At the HSE06 ΔSCF on r2SCAN+rVV10 geometries level, a Cl atom (in Cl2Si; bonded to Si; one of 2 alike) of reacted SiCl2 (turned into CH3Cl2Si (with CH3 from the slab, on Si)) on α-cristobalite SiO₂(101) slab terminated by 2.4 Me3SiO and 2.4 OH groups per nm² of surface (θ = 0.61 nm⁻²) (remark: its lab check passed, but had no case like this; one of several forms of this termination; other products may be lower) shows a core-level Cl 2p3/2 binding energy (from the vacuum level of the adsorbate-free surface, calibrated to one measured line) of 204.29 eV.

According to r2SCAN ΔSCF on HSE06+D3(BJ) geometries, an added Cl atom (bonded to 2 Hf at 2.44 to 2.74 Å with an angle of 94°; 1.0 Å into the amorphous HfO2 from the interface) at an O dangling bond (backed by two Hf) with Cl in place of the O (charge 0; 1.0 Å into the amorphous HfO2 from the interface) in a stack of a-HfO₂-coated WS₂ monolayer (remark: atoms' shifts narrowly missed their lab check; one small model of the interface) has a core-level Cl 2p3/2 binding energy (from the valence band maximum of monolayer WS2, calibrated to one measured line) of 197.39 eV.

According to PBEsol ΔSCF on r2SCAN+rVV10 geometries, a Cl atom (no bond to the surface; accepting 3 H bonds from O) of reacted SiH2Cl2 (split into ClH2Si (on O) and Cl (with no bond to the surface)) on (0001) face of AlN with three quarters of its outermost aluminum atoms bound to OH and the remainder to H₂O (θ = 1.00 nm⁻²) (remark: its lab check passed, but had no case like this; the slab has an unscreened polarization field; the surface is metastable, as it has a lower form; the slab's own field lowers the top's lines by roughly 0.55 eV against the substrate's; other products may be lower) has a core-level Cl 2p3/2 binding energy (from the vacuum level of the adsorbate-free surface, calibrated to one measured line) of 202.45 eV.

According to HSE06 ΔSCF on r2SCAN+rVV10 geometries, a Cl atom (bonded to Si of the surface; one of 2 alike) of reacted Cl2 (split into 2 × Cl (on Si)) on Si(110) slab with every first-layer Si singly terminated by H (θ = 0.80 nm⁻²) (remark: other products may be lower) has a core-level Cl 2p3/2 binding energy (from the vacuum level of the adsorbate-free surface, calibrated to one measured line) of 203.90 eV.

At the r2SCAN ΔSCF on r2SCAN+rVV10 geometries level, a Cl atom (bonded to B; accepting 2 H bonds from O) of intact adsorbed BCl3 on β-Si3N4(0001) with 6.0 OH and 6.0 NH per nm² (coverage 0.67 per nm²) (remark: its lab check passed, but had no case like this; the surface is metastable, as it has a lower form; a bond of the surface opens) shows a core-level Cl 2p3/2 binding energy (from the vacuum level of the adsorbate-free surface, calibrated to one measured line) of 204.28 eV.

At the HSE06 ΔSCF on r2SCAN+rVV10 geometries level, a Cl atom (bonded to Hf of the surface; accepting 3 H bonds from O) of reacted HCl (split into Cl (on Hf) and H (on O)) on hydroxylated m-HfO₂(-111) with 2.3 terminal OH, 2.3 bridging OH and 2.3 H₂O per nm² (θ = 0.76 nm⁻²) (remark: its lab check passed, but had no case like this; other products may be lower) shows a core-level Cl 2p3/2 binding energy (from the vacuum level of the adsorbate-free surface, calibrated to one measured line) of 203.36 eV.

At the LAK ΔSCF on r2SCAN geometries level, an added Cl atom (bonded to 5 Ti at 2.45 to 2.50 Å; in the electrode's outer plane) at Cl on N's site (in the electrode's outer plane) in a stack of stack of ZrO₂ (monoclinic, (010) orientation) between TiN(001) electrodes with its oxygen content raised by 5.5 atoms/nm² (remark: atoms' shifts narrowly missed their lab check; one small model of the interface; the oxide's binding energies are probably too high) shows a core-level Cl 2p3/2 binding energy (from the Fermi level, calibrated to one measured line) of 200.46 eV.

At the PBEsol ΔSCF on r2SCAN+rVV10 geometries level, a Cl atom (bonded to 3 Pd of the surface) of reacted SiCl4 (split into Cl3Si (on Pd) and Cl (on Pd)) on pristine palladium (111) substrate (θ = 0.95 nm⁻²) (remark: its lab check passed, but had no case like this; other products may be lower) shows a core-level Cl 2p3/2 binding energy (from the Fermi level, calibrated to one measured line) of 198.15 eV.

At the PBEsol ΔSCF on r2SCAN+rVV10 geometries level, a Cl atom (bonded to 3 Ta of the surface; one of 3 alike) of reacted SiCl4 (split into ClSi (on Ta) and 3 × Cl (on Ta)) on pristine tantalum (110) substrate (θ = 0.81 nm⁻²) (remark: its lab check passed, but had no case like this; other products may be lower) shows a core-level Cl 2p3/2 binding energy (from the Fermi level, calibrated to one measured line) of 199.69 eV.

At the r2SCAN ΔSCF on r2SCAN+rVV10 geometries level, a Cl atom (in Cl2Ge; bonded to Ge, and to Ta of the surface; one of 2 alike) of reacted GeCl4 (split into Cl2Ge (on Ta) and 2 × Cl (on Ta)) on clean (100) facet of the cubic polymorph of TaN (distorted structure) (θ = 0.65 nm⁻²) (remark: its lab check passed, but had no case like this; the thin slab distorts; the surface is metastable, as it has a lower form; the slab is probably too thin, so it may be 0.4 eV off; other products may be lower) shows a core-level Cl 2p3/2 binding energy (from the Fermi level, calibrated to one measured line) of 198.90 eV.

According to RPBE ΔSCF on r2SCAN+rVV10 geometries, a Cl atom (bonded to 3 Pt of the surface) of the adsorbed product of the step BCl3 → BCl2* + Cl* on bare Pt(111) (coverage 0.94 per nm²) (remark: its lab check passed, but had no case like this; the program warned about the relaxation's electronic state; the product may have lower forms) has a core-level Cl 2p3/2 binding energy (from the Fermi level, calibrated to one measured line) of 198.55 eV.

According to r2SCAN ΔSCF on r2SCAN+rVV10 geometries, a Cl atom (bonded to Ga of the surface; accepting an H bond from N) of reacted SiMe3Cl (split into C3H9FSi (with F from the slab, with no bond to the surface) and Cl (on Ga)) on GaN(10-10), with one F on each top Ga and one H on each top N (θ = 1.01 nm⁻²) (remark: its lab check passed, but had no case like this; other products may be lower) has a core-level Cl 2p3/2 binding energy (from the vacuum level of the adsorbate-free surface, calibrated to one measured line) of 205.02 eV.

According to HSE06 ΔSCF on r2SCAN+rVV10 geometries, a Cl atom (bonded to 2 In of the surface) of reacted Cl2 (split into Cl (on O) and Cl (on In)) on pristine bixbyite-type In₂O₃(111) (θ = 0.56 nm⁻²) (remark: its lab check passed, but had no case like this; other products may be lower) has a core-level Cl 2p3/2 binding energy (from the vacuum level of the adsorbate-free surface, calibrated to one measured line) of 203.50 eV.

At the r2SCAN ΔSCF on r2SCAN+rVV10 geometries level, a Cl atom (bonded to 3 Co of the surface) of the adsorbed product of the step TiCl4 → TiCl3* + Cl* on pristine cobalt (0001) substrate (θ = 1.19 nm⁻²) (remark: its lab check passed, but had no case like this; the product may have lower forms) shows a core-level Cl 2p3/2 binding energy (from the Fermi level, calibrated to one measured line) of 198.63 eV.

According to PBEsol ΔSCF on r2SCAN+rVV10 geometries, a Cl atom (bonded to W; Cl-W 2.26 Å) of intact adsorbed WOCl4 on Ir(111) surface with a 1/4 ML (2×2) oxygen overlayer in fcc hollow sites (θ = 0.98 nm⁻²) (remark: its lab check passed, but had no case like this; partly dissociated, with a bond stretched by over 18%; at best metastable, as a reacted form is lower; a bond of the surface opens) has a core-level Cl 2p3/2 binding energy (from the Fermi level, calibrated to one measured line) of 198.24 eV.

At the PBEsol ΔSCF on r2SCAN+rVV10 geometries level, a Cl atom (in Cl3Ti; bonded to Ti; Cl-Ti 2.19 Å) of the adsorbed product of the step TiCl4 → TiCl3* + Cl* on bare Ge(100) slab with p(2×2) dimer buckling (θ = 0.78 nm⁻²) (remark: its lab check passed, but had no case like this; the product may have lower forms; less sure, as electrons probably drifted into a level that the hole pulls down) shows a core-level Cl 2p3/2 binding energy (from the vacuum level of the adsorbate-free surface, calibrated to one measured line) of 203.82 eV.

At the r2SCAN ΔSCF on r2SCAN+rVV10 geometries level, a surface Cl atom (bonded to Ge, and to Ga of the adsorbate; 0.2 Å above the adsorbate-free surface's top heavy atom) beside reacted GaMe3 (split into C2H6ClGa (with Cl from the slab, on Cl) and CH3 (on Ge)) on Si₀.₅Ge₀.₅(100)-(2×1):Cl with one Cl per dimer atom (θ = 0.82 nm⁻²) (remark: its lab check passed, but had no case like this; one random arrangement of the alloy; other products may be lower) shows a core-level Cl 2p3/2 binding energy (from the vacuum level of the adsorbate-free surface, calibrated to one measured line) of 204.78 eV.